Computed values

We ran r²SCAN+rVV10 on Zr(NMe2)4 adsorbed on bare Si0.5Ge0.5(100), with buckled dimers (p(2×2)) (molecular adsorbate, areal density 0.82 nm⁻²) (remark: one random arrangement of the alloy) and found that its closest bonding distance of adsorbate Zr to surface Ge is 3.00 angstrom, its closest bonding distance of adsorbate N to surface Si is 1.85 angstrom, its largest Δd(Zr-N) on adsorption is 0.326 angstrom, its largest Δd(C-N) on adsorption is 0.037 angstrom and its largest Δd(C-H) on adsorption is -0.010 angstrom.